Relaxed structures from a DFT study of CH4 adsorbed on fluorinated α-Al2O3(0001), with 5.1 terminal F and 5.1 bridging F per nm²

They can include metastable forms and reference structures, such as a clean host or a free molecule. Learned potentials proposed many of the starting structures, and made any amorphous part.

A slab (Al56CF28H4O70), relaxed in r2SCAN+rVV10 with the first 42 atoms held:
159
Lattice="12.5758 0 0 -6.2879 10.891 0 0 0 28" pbc="T T F"
F 8.126 1.446 5.001
F 3.639 3.002 5.001
F -0.848 4.56 5
F 7.23 6.113 5.001
F 2.74 7.672 5
F -1.755 9.225 5
F 6.331 10.783 5
Al 0.031 0.167 6.603
Al 8.114 1.724 6.604
Al 3.624 3.28 6.603
Al -0.867 4.836 6.604
Al 7.217 6.391 6.604
Al 2.726 7.947 6.604
Al -1.766 9.503 6.603
F 8.436 0.029 7.319
F 3.944 1.585 7.319
F -0.547 3.14 7.318
F 7.538 4.697 7.318
F 3.046 6.253 7.318
F -1.444 7.808 7.318
F 6.639 9.364 7.318
O 11.106 0.622 7.385
O 1.325 1.072 7.357
O 6.614 2.178 7.385
O 9.409 2.628 7.357
O 2.123 3.734 7.385
O 4.918 4.184 7.357
O -2.368 5.29 7.385
O 0.427 5.74 7.357
O 5.716 6.846 7.385
O -4.065 7.295 7.357
O 1.225 8.402 7.385
O 4.02 8.852 7.357
O -3.267 9.957 7.385
O -0.472 10.407 7.357
Al 5.508 1.033 8.221
Al 1.017 2.589 8.221
Al 9.102 4.145 8.221
Al 4.61 5.701 8.221
Al 0.118 7.257 8.221
Al -4.372 8.813 8.221
Al 3.712 10.369 8.221
Al 2.662 0.47 8.543
Al 10.747 2.025 8.543
Al 6.255 3.581 8.543
Al 1.764 5.138 8.542
Al -2.728 6.693 8.542
Al 5.357 8.249 8.543
Al 0.867 9.805 8.542
O 4.289 0.11 9.467
O 6.813 0.526 9.487
O 9.611 0.9 9.468
O -0.202 1.664 9.47
O 2.322 2.081 9.489
O 5.118 2.456 9.467
O 7.882 3.221 9.468
O 10.406 3.637 9.486
O 0.628 4.011 9.465
O 3.391 4.778 9.467
O 5.915 5.193 9.488
O 8.711 5.567 9.466
O -1.101 6.334 9.465
O 1.424 6.75 9.486
O 4.22 7.123 9.467
O 6.983 7.89 9.468
O -3.068 8.305 9.487
O -0.271 8.68 9.465
O 2.493 9.446 9.467
O 5.017 9.861 9.49
O -4.763 10.235 9.469
Al 0.015 0.009 10.3
Al 8.1 1.565 10.296
Al 3.607 3.122 10.296
Al -0.883 4.678 10.292
Al 7.2 6.234 10.296
Al 2.709 7.79 10.295
Al -1.781 9.345 10.293
Al 5.376 1.031 10.82
Al 0.884 2.585 10.821
Al 8.968 4.142 10.82
Al 4.477 5.698 10.821
Al -0.013 7.254 10.818
Al -4.506 8.81 10.822
Al 3.58 10.366 10.822
O 11.154 0.515 11.634
O 6.662 2.071 11.629
O 9.187 2.486 11.649
O -0.629 3.25 11.647
O 2.171 3.625 11.628
O 4.695 4.041 11.649
O -2.322 5.183 11.626
O 0.203 5.598 11.643
O 5.762 6.739 11.629
O 8.287 7.152 11.648
O -1.524 7.919 11.646
O 1.272 8.294 11.625
O 3.797 8.709 11.65
O -3.22 9.851 11.628
O -0.694 10.265 11.648
O 8.356 0.14 11.651
O 1.103 0.929 11.655
O 3.865 1.695 11.653
O 7.457 4.807 11.651
O 2.965 6.362 11.651
O 6.559 9.476 11.657
Al 2.73 0.57 12.581
Al 10.813 2.127 12.581
Al 6.321 3.682 12.58
Al 1.826 5.236 12.581
Al -2.66 6.794 12.574
Al 5.421 8.35 12.584
Al 0.93 9.905 12.578
Al 12.46 0.007 12.9
Al 7.967 1.562 12.89
Al 3.476 3.117 12.891
Al -1.016 4.675 12.884
Al 7.068 6.229 12.89
Al 2.576 7.784 12.887
Al -1.912 9.341 12.886
O 6.858 0.421 13.733
O 2.368 1.975 13.739
O 10.453 3.535 13.732
O 5.959 5.088 13.734
O 1.467 6.645 13.732
O -3.019 8.198 13.722
O 5.057 9.759 13.741
F 9.534 1.015 13.805
O -0.418 1.529 13.768
F 5.042 2.568 13.804
O 7.662 3.078 13.761
F 0.556 4.133 13.774
O 3.17 4.633 13.761
F 8.633 5.681 13.805
O -1.321 6.19 13.757
F 4.143 7.237 13.803
O 6.761 7.745 13.763
F -0.348 8.792 13.799
O 2.268 9.3 13.756
F -4.84 10.336 13.822
O -2.22 10.855 13.761
Al 5.359 0.872 14.517
Al 0.872 2.443 14.522
Al 8.953 3.986 14.516
Al 4.46 5.541 14.517
Al -0.032 7.096 14.516
Al -4.513 8.637 14.519
Al 3.552 10.208 14.519
H -0.023 0.039 16.135
F 5.332 1.142 16.122
F 0.879 2.862 16.095
F 8.94 4.247 16.122
F 4.447 5.818 16.12
F -0.051 7.374 16.119
F -4.465 8.809 16.136
F 3.48 10.471 16.123
C 0.093 0.146 17.216
H 1.13 0.376 17.45
H 12.022 0.947 17.564
H 6.1 10.094 17.677

A slab (Al56CF28H4O70), relaxed in r2SCAN+rVV10 with the first 42 atoms held:
159
Lattice="12.5758 0 0 -6.2879 10.891 0 0 0 28" pbc="T T F"
F 8.126 1.446 5.001
F 3.639 3.002 5.001
F -0.848 4.56 5
F 7.23 6.113 5.001
F 2.74 7.672 5
F -1.755 9.225 5
F 6.331 10.783 5
Al 0.031 0.167 6.603
Al 8.114 1.724 6.604
Al 3.624 3.28 6.603
Al -0.867 4.836 6.604
Al 7.217 6.391 6.604
Al 2.726 7.947 6.604
Al -1.766 9.503 6.603
F 8.436 0.029 7.319
F 3.944 1.585 7.319
F -0.547 3.14 7.318
F 7.538 4.697 7.318
F 3.046 6.253 7.318
F -1.444 7.808 7.318
F 6.639 9.364 7.318
O 11.106 0.622 7.385
O 1.325 1.072 7.357
O 6.614 2.178 7.385
O 9.409 2.628 7.357
O 2.123 3.734 7.385
O 4.918 4.184 7.357
O -2.368 5.29 7.385
O 0.427 5.74 7.357
O 5.716 6.846 7.385
O -4.065 7.295 7.357
O 1.225 8.402 7.385
O 4.02 8.852 7.357
O -3.267 9.957 7.385
O -0.472 10.407 7.357
Al 5.508 1.033 8.221
Al 1.017 2.589 8.221
Al 9.102 4.145 8.221
Al 4.61 5.701 8.221
Al 0.118 7.257 8.221
Al -4.372 8.813 8.221
Al 3.712 10.369 8.221
Al 2.662 0.47 8.543
Al 10.748 2.026 8.542
Al 6.255 3.581 8.543
Al 1.764 5.137 8.543
Al -2.728 6.693 8.543
Al 5.357 8.249 8.542
Al 0.866 9.805 8.542
O 4.289 0.111 9.467
O 6.813 0.527 9.489
O 9.61 0.9 9.467
O -0.202 1.666 9.467
O 2.322 2.082 9.489
O 5.119 2.456 9.468
O 7.882 3.222 9.469
O 10.407 3.637 9.487
O 0.628 4.011 9.467
O 3.392 4.777 9.469
O 5.915 5.193 9.488
O 8.711 5.567 9.468
O -1.101 6.333 9.467
O 1.424 6.75 9.487
O 4.221 7.123 9.466
O 6.984 7.889 9.468
O -3.068 8.304 9.486
O -0.271 8.679 9.466
O 2.492 9.446 9.466
O 5.017 9.861 9.487
O -4.763 10.235 9.466
Al 0.015 0.01 10.295
Al 8.1 1.566 10.297
Al 3.608 3.121 10.298
Al -0.883 4.677 10.294
Al 7.2 6.234 10.297
Al 2.71 7.79 10.293
Al -1.783 9.345 10.294
Al 5.377 1.031 10.822
Al 0.886 2.586 10.82
Al 8.968 4.143 10.821
Al 4.477 5.697 10.821
Al -0.014 7.253 10.82
Al -4.507 8.809 10.82
Al 3.578 10.366 10.82
O 11.153 0.515 11.628
O 1.102 0.929 11.648
O 6.661 2.073 11.633
O 9.186 2.486 11.649
O -0.625 3.251 11.649
O 2.172 3.626 11.631
O -2.321 5.182 11.628
O 0.205 5.597 11.648
O 2.965 6.362 11.648
O 5.764 6.737 11.627
O 8.288 7.152 11.649
O -1.526 7.918 11.65
O 1.271 8.295 11.627
O 3.795 8.711 11.644
O -3.221 9.849 11.625
O -0.694 10.265 11.648
O 8.355 0.141 11.651
O 3.866 1.696 11.653
O 4.697 4.041 11.655
O 7.457 4.807 11.655
O 6.558 9.474 11.651
Al 2.727 0.569 12.577
Al 10.814 2.126 12.577
Al 6.322 3.684 12.586
Al 1.831 5.238 12.581
Al -2.662 6.792 12.579
Al 5.419 8.348 12.581
Al 0.93 9.907 12.579
Al 12.458 0.005 12.89
Al 7.967 1.564 12.893
Al 3.478 3.117 12.895
Al -1.013 4.674 12.888
Al 7.068 6.231 12.892
Al 2.576 7.788 12.886
Al -1.916 9.338 12.886
O 6.858 0.423 13.734
O 2.367 1.976 13.734
O 10.455 3.532 13.728
O 5.956 5.093 13.741
O 1.47 6.646 13.732
O -3.023 8.199 13.732
O 5.06 9.758 13.733
F 9.533 1.014 13.803
O -0.423 1.522 13.76
F 5.04 2.559 13.822
O 7.665 3.082 13.768
F 0.552 4.125 13.803
O 3.172 4.633 13.766
F 8.634 5.681 13.805
O -1.32 6.19 13.76
F 4.15 7.246 13.776
O 6.762 7.747 13.761
F -0.349 8.793 13.802
O 2.27 9.302 13.76
F -4.841 10.347 13.804
O -2.225 10.854 13.753
Al 5.354 0.857 14.52
Al 0.867 2.429 14.516
Al 8.962 3.988 14.519
Al 4.455 5.554 14.522
Al -0.03 7.097 14.517
Al -4.522 8.653 14.517
Al 3.561 10.209 14.518
F 5.315 1.024 16.137
F 0.855 2.701 16.121
F 9.007 4.271 16.12
F 4.367 5.944 16.099
F -0.047 7.368 16.121
F -4.54 8.918 16.122
F 3.541 10.489 16.12
H 6.229 3.696 16.157
C 6.136 3.738 17.243
H 5.102 3.557 17.527
H 6.448 4.72 17.588
H 6.774 2.969 17.671

A slab (Al56CF28H4O70), relaxed in r2SCAN+rVV10 with the first 42 atoms held:
159
Lattice="12.5758 0 0 -6.2879 10.891 0 0 0 28" pbc="T T F"
F 8.126 1.446 5.001
F 3.639 3.002 5.001
F -0.848 4.56 5
F 7.23 6.113 5.001
F 2.74 7.672 5
F -1.755 9.225 5
F 6.331 10.783 5
Al 0.031 0.167 6.603
Al 8.114 1.724 6.604
Al 3.624 3.28 6.603
Al -0.867 4.836 6.604
Al 7.217 6.391 6.604
Al 2.726 7.947 6.604
Al -1.766 9.503 6.603
F 8.436 0.029 7.319
F 3.944 1.585 7.319
F -0.547 3.14 7.318
F 7.538 4.697 7.318
F 3.046 6.253 7.318
F -1.444 7.808 7.318
F 6.639 9.364 7.318
O 11.106 0.622 7.385
O 1.325 1.072 7.357
O 6.614 2.178 7.385
O 9.409 2.628 7.357
O 2.123 3.734 7.385
O 4.918 4.184 7.357
O -2.368 5.29 7.385
O 0.427 5.74 7.357
O 5.716 6.846 7.385
O -4.065 7.295 7.357
O 1.225 8.402 7.385
O 4.02 8.852 7.357
O -3.267 9.957 7.385
O -0.472 10.407 7.357
Al 5.508 1.033 8.221
Al 1.017 2.589 8.221
Al 9.102 4.145 8.221
Al 4.61 5.701 8.221
Al 0.118 7.257 8.221
Al -4.372 8.813 8.221
Al 3.712 10.369 8.221
Al 2.662 0.47 8.542
Al 10.748 2.026 8.542
Al 6.255 3.581 8.543
Al 1.764 5.137 8.543
Al -2.728 6.693 8.543
Al 5.357 8.249 8.542
Al 0.866 9.805 8.542
O 4.289 0.111 9.467
O 6.813 0.527 9.488
O 9.61 0.9 9.467
O -0.202 1.666 9.467
O 2.322 2.082 9.489
O 5.119 2.456 9.468
O 7.882 3.222 9.469
O 10.407 3.637 9.487
O 0.628 4.011 9.466
O 3.392 4.777 9.469
O 5.915 5.193 9.488
O 8.711 5.567 9.468
O -1.101 6.333 9.467
O 1.424 6.75 9.487
O 4.221 7.123 9.466
O 6.984 7.889 9.467
O -3.068 8.304 9.486
O -0.271 8.679 9.466
O 2.492 9.446 9.466
O 5.017 9.861 9.487
O -4.763 10.235 9.466
Al 0.015 0.01 10.295
Al 8.1 1.566 10.297
Al 3.608 3.121 10.298
Al -0.883 4.677 10.294
Al 7.2 6.234 10.297
Al 2.71 7.79 10.293
Al -1.782 9.345 10.294
Al 5.377 1.031 10.822
Al 0.886 2.586 10.82
Al 8.968 4.143 10.821
Al 4.477 5.697 10.821
Al -0.014 7.253 10.82
Al -4.507 8.809 10.82
Al 3.578 10.366 10.82
O 11.153 0.515 11.627
O 1.102 0.929 11.648
O 6.661 2.073 11.633
O 9.186 2.486 11.649
O -0.625 3.251 11.649
O 2.172 3.626 11.63
O -2.321 5.182 11.627
O 0.205 5.597 11.648
O 2.965 6.362 11.648
O 5.764 6.737 11.627
O 8.288 7.152 11.649
O -1.526 7.918 11.65
O 1.271 8.295 11.627
O 3.795 8.711 11.644
O -3.221 9.848 11.624
O -0.694 10.265 11.648
O 8.355 0.141 11.651
O 3.866 1.696 11.653
O 4.697 4.041 11.655
O 7.457 4.807 11.655
O 6.558 9.474 11.651
Al 2.727 0.569 12.577
Al 10.814 2.126 12.577
Al 6.322 3.684 12.586
Al 1.831 5.238 12.581
Al -2.662 6.792 12.579
Al 5.419 8.348 12.581
Al 0.93 9.907 12.579
Al 12.458 0.005 12.89
Al 7.967 1.564 12.893
Al 3.478 3.117 12.895
Al -1.013 4.674 12.888
Al 7.068 6.231 12.892
Al 2.576 7.788 12.886
Al -1.916 9.338 12.886
O 6.858 0.423 13.734
O 2.367 1.976 13.733
O 10.455 3.532 13.727
O 5.956 5.093 13.741
O 1.47 6.646 13.732
O -3.023 8.199 13.732
O 5.06 9.758 13.733
F 9.533 1.014 13.803
O -0.423 1.522 13.76
F 5.04 2.559 13.822
O 7.665 3.082 13.768
F 0.552 4.125 13.802
O 3.172 4.633 13.765
F 8.634 5.681 13.805
O -1.32 6.189 13.76
F 4.15 7.245 13.776
O 6.763 7.746 13.761
F -0.349 8.793 13.802
O 2.271 9.302 13.76
F -4.841 10.347 13.804
O -2.225 10.854 13.753
Al 5.354 0.857 14.52
Al 0.867 2.429 14.516
Al 8.962 3.988 14.519
Al 4.455 5.553 14.522
Al -0.03 7.097 14.517
Al -4.522 8.653 14.517
Al 3.561 10.209 14.518
F 5.315 1.022 16.137
F 0.856 2.702 16.12
H 6.225 3.686 16.139
F 9.007 4.27 16.12
F 4.365 5.945 16.099
F -0.048 7.367 16.121
F -4.54 8.918 16.122
F 3.541 10.489 16.12
C 6.138 3.736 17.226
H 5.105 3.558 17.516
H 6.454 4.72 17.562
H 6.777 2.97 17.656

A slab (Al56CF28H4O70), relaxed in r2SCAN+rVV10 with the first 42 atoms held:
159
Lattice="12.5758 0 0 -6.2879 10.891 0 0 0 28" pbc="T T F"
F 8.126 1.446 5.001
F 3.639 3.002 5.001
F -0.848 4.56 5
F 7.23 6.113 5.001
F 2.74 7.672 5
F -1.755 9.225 5
F 6.331 10.783 5
Al 0.031 0.167 6.603
Al 8.114 1.724 6.604
Al 3.624 3.28 6.603
Al -0.867 4.836 6.604
Al 7.217 6.391 6.604
Al 2.726 7.947 6.604
Al -1.766 9.503 6.603
F 8.436 0.029 7.319
F 3.944 1.585 7.319
F -0.547 3.14 7.318
F 7.538 4.697 7.318
F 3.046 6.253 7.318
F -1.444 7.808 7.318
F 6.639 9.364 7.318
O 11.106 0.622 7.385
O 1.325 1.072 7.357
O 6.614 2.178 7.385
O 9.409 2.628 7.357
O 2.123 3.734 7.385
O 4.918 4.184 7.357
O -2.368 5.29 7.385
O 0.427 5.74 7.357
O 5.716 6.846 7.385
O -4.065 7.295 7.357
O 1.225 8.402 7.385
O 4.02 8.852 7.357
O -3.267 9.957 7.385
O -0.472 10.407 7.357
Al 5.508 1.033 8.221
Al 1.017 2.589 8.221
Al 9.102 4.145 8.221
Al 4.61 5.701 8.221
Al 0.118 7.257 8.221
Al -4.372 8.813 8.221
Al 3.712 10.369 8.221
Al 2.663 0.47 8.542
Al 10.747 2.026 8.543
Al 6.256 3.582 8.543
Al 1.764 5.137 8.543
Al -2.727 6.693 8.542
Al 5.357 8.249 8.542
Al 0.866 9.805 8.542
O 4.289 0.11 9.467
O 6.814 0.526 9.488
O 9.611 0.9 9.468
O -0.203 1.666 9.469
O 2.322 2.082 9.487
O 5.12 2.456 9.467
O 7.883 3.221 9.469
O 10.406 3.637 9.488
O 0.626 4.011 9.467
O 3.391 4.777 9.467
O 5.915 5.194 9.487
O 8.712 5.567 9.466
O -1.101 6.333 9.467
O 1.423 6.749 9.487
O 4.22 7.123 9.466
O 6.983 7.89 9.466
O -3.067 8.305 9.486
O -0.271 8.679 9.466
O 2.493 9.446 9.467
O 5.017 9.862 9.489
O -4.762 10.236 9.467
Al 0.015 0.011 10.297
Al 8.1 1.565 10.298
Al 3.608 3.121 10.294
Al -0.884 4.678 10.297
Al 7.202 6.234 10.293
Al 2.709 7.79 10.294
Al -1.782 9.345 10.295
Al 5.378 1.03 10.82
Al 0.884 2.587 10.821
Al 8.969 4.141 10.821
Al 4.477 5.698 10.82
Al -0.015 7.253 10.82
Al -4.506 8.811 10.82
Al 3.58 10.366 10.822
O 11.152 0.517 11.633
O 1.101 0.93 11.649
O 3.866 1.695 11.649
O 6.664 2.071 11.63
O 2.171 3.627 11.627
O 4.696 4.041 11.648
O 7.456 4.806 11.648
O -2.32 5.182 11.627
O 0.204 5.597 11.649
O 2.966 6.362 11.65
O 5.762 6.74 11.627
O 8.287 7.155 11.644
O 1.271 8.293 11.625
O 3.797 8.709 11.648
O -3.219 9.851 11.627
O -0.694 10.264 11.648
O 8.358 0.141 11.653
O 9.188 2.485 11.655
O -0.627 3.251 11.655
O -1.527 7.918 11.651
O 6.559 9.476 11.651
Al 2.729 0.57 12.577
Al 10.813 2.128 12.586
Al 6.323 3.682 12.58
Al 1.83 5.237 12.579
Al -2.666 6.792 12.581
Al 5.422 8.351 12.579
Al 0.931 9.905 12.577
Al 12.459 0.009 12.893
Al 7.97 1.561 12.895
Al 3.478 3.119 12.887
Al -1.016 4.675 12.892
Al 7.068 6.232 12.886
Al 2.576 7.783 12.886
Al -1.914 9.34 12.89
O 6.858 0.42 13.733
O 2.371 1.976 13.727
O 10.447 3.537 13.741
O 5.962 5.09 13.732
O 1.468 6.643 13.732
O -3.025 8.202 13.733
O 5.061 9.758 13.734
F 9.532 1.004 13.822
O -0.419 1.526 13.768
F 5.044 2.569 13.802
O 7.664 3.078 13.766
F 0.549 4.125 13.805
O 3.171 4.634 13.76
F 8.641 5.69 13.775
O -1.322 6.191 13.761
F 4.143 7.237 13.802
O 6.762 7.747 13.759
F -0.349 8.792 13.804
O 2.266 9.298 13.753
F -4.84 10.35 13.803
O -2.219 10.857 13.76
Al 5.359 0.873 14.516
Al 0.879 2.432 14.519
Al 8.946 3.998 14.522
Al 4.462 5.542 14.517
Al -0.03 7.097 14.517
Al -4.524 8.653 14.517
Al 3.558 10.192 14.52
F 5.348 1.146 16.12
H 10.725 2.144 16.141
F 0.925 2.715 16.12
F 8.856 4.393 16.098
F 4.444 5.812 16.121
F -0.048 7.363 16.122
F -4.544 8.934 16.12
F 3.519 10.357 16.137
C 10.629 2.189 17.227
H 9.594 2.01 17.509
H -1.634 3.172 17.57
H 11.264 1.421 17.659
